Computed values

DFT (r2SCAN) gives substitutional N at the C site near the interface between SiO2 and the polar faces of 4H-SiC (Si-coordinated site (CN = 4) in 4H-SiC, d = 3.9 Å from interface 1, (0001) Si face in contact with SiO2) (remark: one site in one model; one charge is only metastable; the same calculation in HSE06 missed its lab check) a (+1/-1) charge transition level above the VBM of 4H-SiC of 2.73 eV.